crystal & system & method & remark & thermodynamic charge transition level ε(+2/+1) above the valence-band maximum of bixbyite In2O3 [eV] & thermodynamic charge transition level ε(+1/0) above the valence-band maximum of bixbyite In2O3 [eV] \\
\hline
complex of one oxygen vacancy and one added nitrogen atom near the boundary between an amorphous Al2O3 film and bixbyite-phase In2O3(001) & 1.2 Å into the amorphous Al2O3 from interface 1 & HISS & one site in one model; a metastable level in HSE06; the same calculation in HSE06 missed its lab check & 2.62 & 2.31 \\